Simulation summary

r2SCAN+rVV10 predicts that a single Pt atom adsorbed on a suspended h-BN monolayer has an equilibrium charge state at midgap of 0.00 e.
r2SCAN-D4/SMD//B3LYP-D4 with 12 explicit outer waters gives the aqueous equilibrium [ReO3(OH)(H2O)] ⇌ [ReO4]⁻ + H2O + H⁺ (remark: the same calculation in ωB97M-V/SMD missed its lab check; the method's mean absolute error on like measurements is 2.6 log units; a species may have a lower form) an acid dissociation exponent at 25 °C of -5.9.
detailed balance with unit sticking on rev-vdW-DF2 gives Co(EtCp)2 adsorbed on Al/Co-terminated CoAl(110) (remark: this method missed its lab check on binding energies) a log₁₀ of the desorption rate coefficient in s⁻¹ at 200 °C of 1.4, a log₁₀ of the desorption rate coefficient in s⁻¹ at 300 °C of 4.5 and a log₁₀ of the desorption rate coefficient in s⁻¹ at 400 °C of 6.7.
PBEsol gives interstitially dissolved O at the (114)[1-10] symmetric tilt boundary in C11b WSi<sub>2</sub> (one solute atom per 0.82 nm²) (remark: not checked against measurements) a Rice-Wang change in work of separation per solute atom, solute at its most stable site on either fracture surface (negative if embrittling) of -2.22 eV.
r2SCAN on r2SCAN+rVV10 geometries gives a surface Si atom (bonded to 3 Si, and to C of the adsorbate; 2.0 Å below the adsorbate-free surface's top heavy atom) beside reacted AlMe3 (split into C2H6AlCl (with Cl from the slab, with no bond to the surface) and CH3 (on Si)) on Si(111):Cl with a single Cl on every topmost Si atom (coverage 0.87 per nm²) (remark: other products may be lower) a ground-state q<sub>Bader</sub>(Si) of 0.93 e and an atoms-in-molecules (AIM) charge on Si with the core vacancy present and its charge counted of -0.74 e.
a collision-limit estimate on r2SCAN-D4//PBE0-D3(BJ) gives the gas-phase reaction TaF5(NH2Me) → TaF5 + MeNH2 (remark: not checked against measurements) a log10 of an upper bound on the high-pressure rate constant in s⁻¹ at 200 °C of 2.7, a log10 of an upper bound on the high-pressure rate constant in s⁻¹ at 300 °C of 5.3 and a log10 of an upper bound on the high-pressure rate constant in s⁻¹ at 400 °C of 7.1.
HSE06 gives ZrO<sub>2</sub>:La (monoclinic P21/c, La = 6.25% of cations, compensating V_O = 1.56% of O sites, adjacent cation planes ⊥ polar-phase b filled sequentially with La) (stress-free, Zr30La2O63 cell) (remark: not checked against measurements) a mean electronic dielectric constant of 4.48.
HSE06 (partly with r2SCAN force constants) + T-matrix and Boltzmann transport gives Na<sub>Ga</sub> in zinc-blende GaAs (F-43m, #216) (charge -2, no free-carrier scattering, 1e20 defects/cm³) (remark: the same calculation in r2SCAN missed its lab check on dopants that give free carriers; the defect's scattering is probably a little low) a mean defect-induced phonon scattering rate at 0.5 THz of 0.18 ns⁻¹, a mean defect-induced phonon scattering rate at 1 THz of 5.3 ns⁻¹, a mean defect-induced phonon scattering rate at 1.5 THz of 220 ns⁻¹, a mean defect-induced phonon scattering rate at 2 THz of 110 ns⁻¹, a mean defect-induced phonon scattering rate at 3 THz of 63 ns⁻¹ and a mean defect-induced phonon scattering rate at 4 THz of 20 ns⁻¹.
r2SCAN predicts that a Ga atom (bonded to 4 O; 3.09 Å from the defect) at an O vacancy (charge +2; the missing O was bonded to 2 In and 1 Ga; nearest metals In at 2.2 Å, In at 2.5 Å, Ga at 3.0 Å, Ga at 3.1 Å and In at 3.3 Å) in amorphous In-Ga-Zn oxide (In:Ga:Zn = 3:1:2) (remark: not checked against measurements; a learned potential made the glass; includes a lasting rearrangement of the glass; without the cell's charged background, about 0.2 eV higher per unit of positive charge; with the core hole its sign may differ) has an initial-state gallium 1s core-electron binding energy minus its mean value in the film without defects of -0.04 eV and a Ga 1s binding energy shift in the initial-state approximation, relative to the same atom without the defect of 0.18 eV.
HISS gives interstitial H in β-Si3N4 (P63/m) (net spin 0 μB at charge +1 and 1 μB at charge 0, in a metastable form at charge 0) (remark: one charge is never the lowest (negative U); this method missed its lab check) an ε(0/+1) − E<sub>v</sub> of 5.92 eV and an E<sub>c</sub> − ε(0/+1) of 0.70 eV.
ωB97M-V/SMD//B3LYP-D4 with no outer waters predicts that the aqueous conversion of [Pb(C2H6O7P2)(H2O)3] (roughly square pyramidal, singlet, ligand bound by 2 phosphoryl O, protonated at alcohol O and phosphoryl O ×2) to [Pb(C2H6O7P2)(H2O)] (trigonal pyramidal, singlet, ligand bound by 2 phosphoryl O, protonated at alcohol O and phosphoryl O ×2) (balanced by liquid water; ligand, in any protonation state: 1-hydroxyethane-1,1-diphosphonate) (remark: not checked against measurements) has a change in standard Gibbs free energy at 25 °C of -11.0 kJ/mol.
LDA predicts that polar orthorhombic (Pca21) Hf<sub>0.5</sub>Zr<sub>0.5</sub>O<sub>2</sub> with Nb on 12.5% of the cation sites and N on 6.25% of the anion sites (stress-free, one quasi-random Hf14Zr14Nb4O60N4 cell, uniform polarization reversal with oxygen crossing the cation planes, through Pbcm) (remark: the same calculation in r2SCAN+rVV10 missed its lab check; real films switch at far lower fields) has an intrinsic switching field from the maximum slope of the energy path, forward of 16.4 MV/cm and a backward-switching intrinsic E<sub>c</sub>, from the steepest gradient of the energy–polarization path of 16.7 MV/cm.
PBEsol gives HfO<sub>2</sub>:Pb (Pca2₁, 9.38% cation-site substitution, 4.69% of O sites vacant for charge balance) (stress-free, one quasi-random Hf29Pb3O61 cell, uniform polarization reversal with oxygen crossing the cation planes, through Pbcm) (remark: the same calculation in r2SCAN+rVV10 missed its lab check; real films switch at far lower fields) an intrinsic switching field from the maximum slope of the energy path, forward of 16.5 MV/cm and a backward-switching intrinsic E<sub>c</sub>, from the steepest gradient of the energy–polarization path of 18.3 MV/cm.
PBEsol gives a 4-atom Au cluster on α-cristobalite SiO2(101) with 4.9 F per nm² (unreacted with the surface) (remark: the same calculation in r2SCAN+rVV10 missed its lab check; the flat form isn't level) an energy of the heaped or upright form less the flat-lying form of -0.06 eV.
ωB97M-V//ωB97X-D3(BJ) gives the gas-phase dissociation SnMe(vinyl)⁻ → Sn(vinyl)⁻ + CH3 (remark: not checked against measurements) an E<sub>diss</sub> at 0 K of 2.27 eV.
RPBE gives the (N<sub>Ge</sub> + H<sub>i</sub>) complex in diamond-cubic Ge (at the measured lattice, charge 0, C3v symmetry) a d(H–N) at the defect (64-atom host supercell, 1 k-point) of 1.062 Å.
rev-vdW-DF2 predicts that the reaction TiCl4* + Si* → TiCl3* + SiCl* on Si-terminated C49-TiSi2(021) (axes a < c < b) (remark: this method missed its lab check; the barrier may be too low, as DFT didn't follow the whole path; DFT didn't follow the whole path) has an activation energy relative to the separately adsorbed reactants of 0.27 eV.
ωB97M-V/SMD//B3LYP-D4 predicts that the oxidation of the Si–Si bond in the silicon cluster model Si(SiH<sub>3</sub>)F<sub>2</sub>-SiH<sub>3</sub> by ClO⁻ in aqueous solution (3 further explicit waters, etchant at 1 mol/L, multistep oxidation) (remark: this method missed its lab check) has a ΔE<sub>elec</sub> of the reactant complex vs. separated reactants of -43.1 kJ/mol, an electronic energy of INT (adduct) relative to infinitely separated reactants of -84.2 kJ/mol, an electronic energy of the second transition state relative to the separated reactants (Si-O forms, Si-Si breaks and O-Cl breaks) of -57.8 kJ/mol and a product complex (PC) electronic energy relative to infinitely separated reactants of -589.2 kJ/mol.
r2SCAN-D4/SMD//B3LYP-D4 gives aqueous Si-N bond scission in Si(NH<sub>2</sub>)<sub>2</sub>F-NHSiH<sub>3</sub> (a cluster representing silicon nitride) by H<sub>3</sub>PO<sub>4</sub> in the presence of H<sub>3</sub>O⁺ (3 further explicit waters, etchant at 1 mol/L, its parts already together, associative path) (remark: this method missed its lab check) a ΔG<sub>TS4</sub> relative to the sum of the isolated reactants (H transfer, T = 25 °C) of -92.4 kJ/mol, a free energy of the adduct INT4 relative to the isolated reactants at 25 °C of -122.0 kJ/mol, a ΔG(INT5, adduct) at 25 °C relative to separated reactants of -135.3 kJ/mol, a Gibbs free energy of TS6 (Si-N bond cleavage) relative to the separated reactants at 25 °C of -93.6 kJ/mol and a Gibbs energy ΔG of the post-reactive complex relative to the reactants at infinite separation (25 °C) of -134.7 kJ/mol.
r2SCAN predicts that zinc blende ZnO with Li on 25% of the cation sites and Sc on 25% of the cation sites (stress-free, one quasi-random Zn24Li12Sc12O48 cell) (remark: not checked against measurements) has a relative energy with respect to the wurtzite phase of 62.6 meV per formula unit.
B2GP-PLYP-D3(BJ)//ωB97X-D3(BJ) gives the gas-phase dissociative electron attachment e⁻ + AcOEt → OAc⁻ + C2H5 (parent molecule: ethyl acetate) (remark: not checked against measurements) a reaction threshold energy from thermochemistry at 0 K of 0.51 eV.
r2SCAN gives wurtzite Al<sub>0.75</sub>Sc<sub>0.25</sub>N with 16.7% Ga on the cation sublattice ((0001) film at +1% biaxial strain, one quasi-random Al28Sc12Ga8N48 cell) (remark: not checked against measurements) a piezoelectrically stiffened longitudinal sound velocity along the c axis of 8.66 km/s.
rev-vdW-DF2 predicts that gaseous Al2(C7H13N2)2(Me)4 in the saturated vapor over solid Al2(C7H13N2)2(Me)4 (C7H13N2 has SMILES CC(C)[N-]C1=NCCC1) (molecular crystal, space group P21/c, 2 formula units per primitive cell) (remark: this method missed its lab check on differences between like compounds; melting and decomposition are ignored; this method overstates metal-organics' vapor pressures, on average over tenfold; this functional's sublimation energies depend on the pseudopotentials) has a mole fraction at the temperature giving a vapor pressure of 1 Torr of 0.00040.
r2SCAN ΔSCF predicts that the (Cl<sub>O</sub> + Si<sub>Al</sub>) complex in α-Al<sub>2</sub>O<sub>3</sub> (charge 0, atom: Al with 5 O at 1.80 to 2.08 Å and 1 Cl at 2.12 Å, 2.1 Å from the defect) (remark: such values missed their lab check, which had only other elements) has a change in aluminum 2p binding energy from its perfect-crystal value of 0.15 eV, an initial-state term of ΔE<sub>B</sub>(Al 2p) (defective minus perfect crystal) of 0.30 eV and a ΔE<sub>B</sub>(Al 2p) due to final-state effects (vs. the pristine host) of -0.15 eV.
optB88-vdW//rev-vdW-DF2 gives *CH<sub>3</sub>N → *CH<sub>2</sub>N + *H on theta-CuAl<sub>2</sub>(001) (Al-terminated) (remark: the same calculation in rev-vdW-DF2 missed its lab check) an E<sub>TS</sub> − E<sub>IS</sub>, with the adsorbed reactant as initial state of 1.32 eV.
a collision-limit estimate on PBE0-D3(BJ) with Lindemann falloff predicts that the gas-phase reaction SiH2I2 → SiHI2 + H (remark: not checked against measurements) has a log₁₀ k<sub>ub</sub> (s⁻¹), upper bound at T = 300 °C and p(N<sub>2</sub>) = 100 Pa of -16.4.
r2SCAN with HSE06 band edges gives Zn<sub>La</sub> in hexagonal La<sub>2</sub>O<sub>3</sub> (remark: such peaks were too low in GaN; this method missed its lab check on levels) a PL band maximum ħω_max for radiative capture of a CBM electron in charge state 0 of 2.81 eV.
r2SCAN with HSE06 band edges gives As<sub>P</sub> in zinc-blende GaP (F-43m, #216) (with the pure elements as reservoirs) (remark: not checked against measurements) a defect formation energy E^f for a mid-gap Fermi level of 0.21 eV and a thermodynamically stable charge state at E<sub>F</sub> = E<sub>VBM</sub> + E<sub>g</sub>/2 of 0.00 e.
r2SCAN gives an O atom (bonded to 3 In; 2.81 Å from the defect) at interstitial H (charge -1; as a hydroxyl; nearest metals Ga at 2.7 Å, Zn at 2.7 Å, In at 2.9 Å, In at 2.9 Å and In at 3.1 Å) in a-InGaZnO (In:Ga:Zn = 2:2:1) (remark: such values missed their lab check; a learned potential made the glass; metals trap two of the electrons, and in HSE06 such forms are almost never as stable as charge +1) a NQCC C_Q for ¹⁷O of 5.43 MHz and a quadrupolar asymmetry parameter η<sub>Q</sub> of 0.46.
harmonic transition-state theory on RPBE//rev-vdW-DF2 gives the dissociation of adsorbed RuO<sub>3</sub>(OH) into adsorbed RuO<sub>4</sub> and adsorbed H on the Ru/Si-terminated (110) surface of CsCl-type RuSi a log10 k<sub>fwd</sub> (s⁻¹) at 200 °C of -4.1, a log10 k<sub>fwd</sub> (s⁻¹) at 300 °C of -1.1, a log10 k<sub>fwd</sub> (s⁻¹) at 400 °C of 1.0 and a log10 of the backward rate constant in site⁻¹ s⁻¹ at 300 °C and unit coverages of 2.7.
optB88-vdW//rev-vdW-DF2 gives the reaction MoO(PhMe)* → MoO* + PhMe* on Mo(110) (remark: the same calculation in rev-vdW-DF2 missed its lab check; the saddle has no imaginary mode on a rigid slab) an E<sub>TS</sub> − E<sub>IS</sub>, with the adsorbed reactant as initial state of 0.82 eV.
HSE06 predicts that CO on Se's site in free-standing monolayer InSe (remark: the same atoms are lower as another defect; not checked against measurements) has a formation energy when neutral (from graphite, O2 gas and solid Se) of 2.05 eV.